Computed values

With r²SCAN+rVV10, we obtain for cubic RhZrSb (F-43m) (element: Sb) a range of ¹²¹Sb isomer shifts across sites of 0.00 mm/s and a nuclear quadrupole coupling constant (NQCC) of ¹²¹Sb of 0.00 mm/s.